DFT-HSE06 run on Lu10O11(SeO3)4 in P1 finished: theoretical band-gap energy = 5.02 eV